formula, case, theory, remark, result
step in which adsorbed TaCl5 and adsorbed AlI2 react to give adsorbed TaCl4 and adsorbed AlClI2 on Al-terminated Al3Ta(110), -, harmonic transition-state theory on RPBE//rev-vdW-DF2, -, "log10 of the forward rate constant in s⁻¹ at 200 °C, per site at unit coverages 9.3; log10 of the forward rate constant in s⁻¹ at 300 °C, per site at unit coverages 9.8; log10 of the forward rate constant in s⁻¹ at 400 °C, per site at unit coverages 10.2"
the reaction AlH(CH3)2* + TiF4* → AlH(CH3)2F* + TiF3* on Al-terminated γ-TiAl(110), -, harmonic transition-state theory on optB88-vdW//rev-vdW-DF2, the same calculation in rev-vdW-DF2 missed its lab check on barriers, "log10 of the forward rate constant in s⁻¹ at 200 °C, per site at unit coverages 7.0; log10 of the forward rate constant in s⁻¹ at 300 °C, per site at unit coverages 8.2; log10 of the forward rate constant in s⁻¹ at 400 °C, per site at unit coverages 9.0; log10(k_rev/s⁻¹) at 300 °C, per site at unit coverages 10.7"
reaction Ru(chd)(CO)* → Ru(chd)* + CO* on Ru(0001), "chd: 1,3-cyclohexadiene", harmonic transition-state theory on optB88-vdW//rev-vdW-DF2, the same calculation in rev-vdW-DF2 missed its lab check on barriers, "log10 of the forward rate coefficient in s⁻¹ at 200 °C 10.0; log10 of the forward rate coefficient in s⁻¹ at 300 °C 10.7; log10 of the forward rate coefficient in s⁻¹ at 400 °C 11.3; log10(k_rev/s⁻¹) at 300 °C, per site at unit coverages 8.6"
dissociation of SiI2OCH(CH2N(CH3)2)(CH3)* into SiIOCH(CH2N(CH3)2)(CH3)* and I* on Ni-terminated δ-Ni2Si(100) (cell axes b < a < c), -, harmonic transition-state theory on RPBE//rev-vdW-DF2, -, "log10 of the forward rate coefficient in s⁻¹ at 200 °C 10.9; log10 of the forward rate coefficient in s⁻¹ at 300 °C 11.1; log10 of the forward rate coefficient in s⁻¹ at 400 °C 11.3; log10(k_rev/s⁻¹) at 300 °C, per site at unit coverages 6.3"
reaction Rh(acac)(cod)* → Rh(cyclo[CH2CH2CHCHCH2CHCHCH])(acac)* + H* on Rh(111), "acac: acetylacetonate, cod: 1,5-cyclooctadiene", harmonic transition-state theory on RPBE//rev-vdW-DF2, "the reactant is unbound in this method, so this means little", log10 of the forward rate coefficient in s⁻¹ at 200 °C 3.1; log10 of the forward rate coefficient in s⁻¹ at 300 °C 4.8; log10 of the forward rate coefficient in s⁻¹ at 400 °C 6.0
elementary step TiBr* → Ti* + Br* on C49-TiSi2(021) with Si termination (cell axes a < c < b), -, harmonic transition-state theory on rev-vdW-DF2, this method missed its lab check on barriers; the surface itself rearranges, "log10 of the forward rate coefficient in s⁻¹ at 200 °C 1.2; log10 of the forward rate coefficient in s⁻¹ at 300 °C 3.1; log10 of the forward rate coefficient in s⁻¹ at 400 °C 4.5; log10(k_rev/s⁻¹) at 300 °C, per site at unit coverages 9.0"
bond-breaking step that turns adsorbed CH2N into adsorbed HCN plus hydrogen adatom on Al/Co-terminated CoAl(110), -, harmonic transition-state theory on optB88-vdW//rev-vdW-DF2, the same calculation in rev-vdW-DF2 missed its lab check on barriers, "log10 of the forward rate coefficient in s⁻¹ at 200 °C 4.4; log10 of the forward rate coefficient in s⁻¹ at 300 °C 6.0; log10 of the forward rate coefficient in s⁻¹ at 400 °C 7.1; log10(k_rev/s⁻¹) at 300 °C, per site at unit coverages 2.2"
splitting of CHCCHCHC* into co-products CCHCHC* and CH* on the (110) face of tungsten, -, harmonic transition-state theory on rev-vdW-DF2, this method missed its lab check on barriers, "log10 of the forward rate coefficient in s⁻¹ at 200 °C 4.2; log10 of the forward rate coefficient in s⁻¹ at 300 °C 5.8; log10 of the forward rate coefficient in s⁻¹ at 400 °C 7.0; log10(k_rev/s⁻¹) at 300 °C, per site at unit coverages 1.7"